First-principles data

Pd(C<sub>3</sub>H<sub>4</sub>N<sub>2</sub>)(H<sub>2</sub>O)<sub>3</sub>²⁺ (aq), square planar, singlet, ligand bound by 1 ring N, protonated at ring N; ligand, in any protonation state: pyrazole | ωB97M-V/SMD//B3LYP-D4 with no outer waters | Pd–N(ring) Wiberg bond index 0.48 | lowest Pd–H2O bond order (Wiberg) 0.27 | greatest Pd–O<sub>w</sub> Wiberg index among the water ligands 0.32
gas-phase reaction SnH3(OiPr) → SnH2 + iPrOH | ωB97M(2)//PBE0-D3(BJ) (remark: not checked against measurements) | ΔH_298K for the reaction 98.2 kJ/mol
tetragonal CNTi<sub>2</sub> [No. 141], Mo interstitial (Mo<sub>i</sub>), chemically ordered alloy | r2SCAN meta-GGA (remark: not checked against measurements) | solution energy of Mo relative to bulk Mo 9.97 eV
OH-terminated amorphous SiO<sub>2</sub> (4.1 OH nm⁻²), reaction [C5H15N2Si]* + Ru(tmm)(CO)3 → [C5H15N2Si]Ru(tmm)(CO)2* + CO (Ru(tmm)(CO)3 = tricarbonyl(trimethylenemethane)ruthenium) at a full inhibitor layer of tris(dimethylamino)(methyl)silane (bound by SiMe(NMe2)3 + H* → SiC5H15N2* + C2H7N; 1.4 per nm²), less one molecule per cell,, in-plane cell area 1.45 nm² | HSE06-D3(BJ)//r2SCAN+rVV10 (remark: not checked against measurements; one patch of a glass that a learned potential made; the slab has a lower form) | adsorbed-product state energy with respect to the isolated reactants 0.75 eV | overall reaction energy, separated reactants to separated products 1.04 eV
gaseous SiMe2Br, name: bromodimethylsilicon | binary-encounter-Bethe (BEB) theory on Hartree-Fock orbitals with an ωB97M-V threshold (remark: not checked against measurements) | peak total electron-impact ionisation cross-section 13.2 Å² | E(σ<sub>max</sub>) for electron-impact ionization 65 eV
the aqueous cleavage of the Si-Si bond of Si(SiH3)3-SiH3 (a cluster model of silicon) by OH⁻, 3 further explicit waters, etchant at 1 mol/L, direct path with no adduct | ωB97M-V/C-PCM//B3LYP-D4 (remark: this method missed its lab check) | Gibbs free energy barrier at 25 °C (largest rise from the reactants or any preceding minimum) 64.6 kJ/mol | log10 of the per-bond transition state theory rate in s⁻¹ at 25 °C in 1 M etchant 1.5
hydrogenated amorphous SiC with 42 atomic percent hydrogen (simulated as Si<sub>40</sub>C<sub>44</sub>H<sub>60</sub>), reaction Si-CH3 + HF → Si-F + CH4 of one molecule with one Si-CH3 bond, at one 1.89 Å bond picked for a low product, with the attacked Si bonded to 4 C, and the leaving C to 3 H and 1 Si at angles of 104°, 109° and 122° to the bond, with the molecule beside it, before it reacts | r2SCAN+rVV10 (remark: the glass is a bond-switching model) | Si···C separation of the attacked centre and the leaving atom 1.89 angstrom | distance between the attacked Si and the F of the molecule 4.81 angstrom | distance d(F–H) between the molecule's F and the H being transferred 0.96 angstrom | r(leaving C···transferred H) 3.39 angstrom
the reaction NO* → N* + O* on Ru(0001) | RPBE//rev-vdW-DF2 | forward barrier E<sub>a</sub>,fwd, referenced to the adsorbed reactant 1.10 eV